r2SCAN+U+rVV10 predicts that CsMn3Br6 (space group I4/mmm) has an energy of formation of -1.21 eV/atom.